DFT results

gas-phase reaction cod → cyclo[CCH2CH2CHCHCH2CH2CH] + H, cod: 1,5-cyclooctadiene by r²SCAN-D4//PBE0-D3(BJ) (remark: not checked against measurements) → 298 K enthalpy of reaction 409.5 kJ mol⁻¹
gas-phase formation of MoOCl3I and HCl from MoOCl4 and HI by protonolysis by CCSD(T)//ωB97X-D3(BJ) (remark: the same calculation in ωB97M-V missed its lab check on transition metals' reaction enthalpies) → H(products) − H(reactants) at 298 K -7.5 kJ mol⁻¹
gas-phase reaction HfCp2Cl2 + Si(OH)(CH3)(OSiH3)2 → Hf(OSi(CH3)(OSiH3)2)Cp2Cl + HCl, second reactant: a molecular model of a silanol beside a methyl; surface modeled: a low-k organosilicate by PBE0-D3(BJ)//ωB97X-D3(BJ) (remark: not checked against measurements) → H(products) − H(reactants) at 298 K 2.0 kJ mol⁻¹
gas-phase reaction CH3C(CH2)OH → CH3C(CH2)O + H by optB88-vdW//PBE0-D3(BJ) → 298 K enthalpy of reaction 341.1 kJ mol⁻¹
vapor-phase conversion of TaBr5 and SiCl3 into TaBr4 and SiBrCl3 by an abstraction mechanism by CCSD(T)//ωB97X-D3(BJ) (remark: the same calculation in ωB97M-V missed its lab check on transition metals' reaction enthalpies; strong spin-orbit coupling is left out) → H(products) − H(reactants) at 298 K -111.7 kJ mol⁻¹
gas-phase reaction TaF4(NMe2) → TaHF4 + MeN=CH2 by ωB97M(2)//PBE0-D3(BJ) (remark: not checked against measurements) → molar enthalpy of reaction, Δ_rH_m, at 298 K 221.2 kJ mol⁻¹
gas-phase reaction TeH(iPr) → TeH2 + propene by r²SCAN-D4//PBE0-D3(BJ) (remark: not checked against measurements) → molar enthalpy of reaction, Δ_rH_m, at 298 K 88.3 kJ mol⁻¹
gas-phase reaction InCl2(NEtMe) → InCl2(NHMe) + C2H4 by ωB97M-V//PBE0-D3(BJ) (remark: not checked against measurements) → molar enthalpy of reaction, Δ_rH_m, at 298 K 81.8 kJ mol⁻¹, Gibbs free energy of reaction at 298 K and 1 bar 31 kJ mol⁻¹, Gibbs free energy of reaction at 500 K and 1 bar -4 kJ mol⁻¹, Gibbs free energy of reaction at 700 K and 1 bar -39 kJ mol⁻¹